DFT results

Ba2HfS2Se2 [I4/mmm, No. 139], (100)-oriented surface, 7.4 Å film by HSE06 => mean NN distance 2.743 Å, extent of the slab's atomic coordinates along the surface normal 5.337 Å, shortest nearest-neighbor distance 2.378 Å